Calculated properties

amorphous InGaZnO4 of low density (4.75 g/cm³), In atom (bonded to 5 O; 2.95 Å from the defect) at interstitial H (charge +1; as a hydroxyl; nearest metals Ga at 2.5 Å, In at 2.8 Å, In at 2.9 Å, In at 3.0 Å and In at 3.0 Å) by r²SCAN (remark: not checked against measurements; a learned potential made the glass; includes a lasting rearrangement of the glass; without the cell's charged background, about 0.2 eV higher per unit of positive charge; with the core hole its sign may differ) → initial-state In 1s binding-energy shift (relative to its element's mean in the defect-free film) -0.25 eV, initial-state In 1s binding-energy shift (relative to the same atom without the defect) 0.31 eV